Calculated properties

strontium tin titanium oxide Sr$_3$SnTi$_2$O$_9$ [P4/mmm] by rigid-ion Morse (force field) -> elastic constant C44 110.4 GPa
Mg2GeO4 [P-3m1] by rigid-ion Morse (force field) -> elastic constant C44 53.79 GPa
tungsten chromium oxide W$_2$CrO$_9$ [P4/mmm] by PET-OMat-S (machine-learned potential) -> elastic constant C44 59.33 GPa, Poisson's ratio (Hill average) 0.218, longitudinal speed of sound in a polycrystal 7.294 km/s, transverse speed of sound in a polycrystal 4.380 km/s, elastic Debye temperature 597.9 K
L12 NbZn$_3$ [Pm-3m] by PBE -> elastic constant C44 89.13 GPa, Poisson's ratio (Hill average) 0.254, longitudinal speed of sound in a polycrystal 5.296 km/s, transverse speed of sound in a polycrystal 3.040 km/s, elastic Debye temperature 404.5 K
Al$_2$PAs [R3m] by GFN1-xTB (tight binding) -> elastic constant C44 29.42 GPa, Poisson's ratio (Hill average) 0.290, Vickers hardness (empirical estimate) 5.071 GPa, longitudinal speed of sound in a polycrystal 6.056 km/s, transverse speed of sound in a polycrystal 3.295 km/s, elastic Debye temperature 393.8 K
Bi$_3$Te$_2$Se [P3m1] by PET-MAD-S 1.6+D3(BJ) (machine-learned potential) -> elastic constant C44 20.82 GPa
intermetallic SrHg [Pm-3m], in the CaHg lattice by PBE+D3 -> elastic constant C44 39.25 GPa, Poisson's ratio (Hill average) 0.310, longitudinal speed of sound in a polycrystal 3.395 km/s, transverse speed of sound in a polycrystal 1.781 km/s, elastic Debye temperature 199.4 K
Pd$_3$TeSe$_5$ [P31m] by PET-MAD-S 1.6 (machine-learned potential) -> elastic constant C44 30.72 GPa, Poisson's ratio (Hill average) 0.224, longitudinal speed of sound in a polycrystal 3.179 km/s, transverse speed of sound in a polycrystal 1.897 km/s, elastic Debye temperature 225.1 K